Compound  Symmetry  Theory  Result
orthorhombic ZnIn2GeN4  Fmm2  PET-MAD-S 1.6 (machine-learned potential)  average volume per atom 13 Å3/atom
orthorhombic CsFe2SbP  Cmcm  PBEsol  ρ_calc 5.902 g/cc; average nearest-neighbor distance ⟨d_NN⟩ 2.533 Å; lattice parameter a 5.440 Å; b 15.55 Å; lattice parameter c 5.287 Å; average distance d_avg from P to the 4 nearest atoms 2.192 Å